Simulation summary

According to PET-OMat-S (machine-learned potential), AgCuZrS3 (space group Cmcm) has a formation energy from the elements of -0.80 eV/atom.
At the PBE level, ZrMoN2 (space group P-3m1) shows a near-Fermi-level density of states (DOS, window half-width ≈ 0.2 eV) of 0.315 states/eV per atom and an average band velocity magnitude at EF of 3.593 10⁵ m/s.
According to PBE, Hf2CN (space group Cm) has a density ρ of 13.03 g/cm³, an average nearest-neighbour interatomic distance of 2.286 Å, a lattice parameter a of 16.70 Å, a unit-cell edge length b of 3.219 Å, a length of lattice vector c of 5.446 Å and a conventional-cell β of 90.03 degrees.
According to MACE-MPA-0 (machine-learned potential), Hg2NaAlAs2 (space group Ibam) has a formation energy from the elements of -0.16 eV/atom.
According to r2SCAN, wurtzite gallium antimonide (uniaxial [11-20] strain of -1.2%) has a volume per atom of 28.6 Å³/atom.
At the PBEsol level, manganese telluride (space group P6_3/mmc) (under 2 GPa) shows an average band velocity magnitude at EF of 3.132 10⁵ m/s and a largest local spin magnetic moment μ_spin of 3.560 μ_B. Measurements on MnTe (NiAs type, P63/mmc) at ambient pressure find an ordered moment of 5 μB (for Mn).
According to GW (G0W0 from LDA), cubic barium titanate (space group Pm-3m) (ε_biax = -1.5% in the (001) plane) has a calculated direct gap Eg,dir of 3.289 eV. In the lab, unstrained BaTiO3 (Pm-3m) shows a band gap of 3.41 eV (thermal gap from high-temperature equilibrium conductivity (above 600 C), conductivity minimum vs PO2).
At the LDA level, SnH4 (space group Cmcm) shows a volume per atom of 9.6 Å³/atom.
At the PBEsol level, Fe6CoPt (space group P4/mmm) (ε_biax = +0.8% in the (100) plane) shows a near-Fermi-level density of states (DOS, window half-width ≈ 0.2 eV) of 0.637 states/eV per atom, a spin polarisation in the vicinity of the Fermi level of -40.27 %, a largest local spin magnetic moment μ_spin of 2.706 μ_B, an E_strain of 1.689 meV/atom and an average in-plane stress (σxx + σyy)/2 (tensile > 0) of 3.006 GPa.
According to PBE, fcc indium has a density ρ of 7.019 g/cm³, an average nearest-neighbour interatomic distance of 3.374 Å, a lattice parameter a of 4.772 Å and an average distance from the In site to its 12 nearest neighbors of 3.374 Å. When In (face-centred tetragonal, I4/mmm) is measured, the density is 7.3 g/cm³ (293 K).
According to rigid-ion Morse (force field), MgZnO2 (space group P-4m2) (-0.75% biaxial strain in the (001) plane) has an E_strain of 0.301 meV/atom and an average in-plane stress (σxx + σyy)/2 (tensile > 0) of -0.553 GPa.
According to rev-vdW-DF2, bismuth ferrite (space group P4mm) (under 2 GPa) has a lattice parameter a of 3.704 Å, a length of lattice vector c of 4.669 Å, a density ρ of 8.111 g/cm³ and an average nearest-neighbour interatomic distance of 1.991 Å. In experiments on BiFeO3 (phase not stated) at ambient pressure, the density is 8.38 g/cm³ (ceramic, X-ray density, nominal composition, minor impurity phases present, X-ray diffraction).
According to r2SCAN, copper tantalum selenide (space group P-43m) has a volume per atom of 22.9 Å³/atom.
At the r2SCAN level, La2Si2O7 (space group P21/m) (+1.5% biaxial strain in the (001) plane) shows a mh* (harmonic average over directions) of 1.992 m0.
According to r2SCAN, YRu2P2 (space group I4/mmm) has a near-Fermi-level density of states (DOS, window half-width ≈ 0.2 eV) of 0.343 states/eV per atom.
According to PBE, Sc2Os3Co2B4 (space group Pbam) has a volume per atom of 11.0 Å³/atom.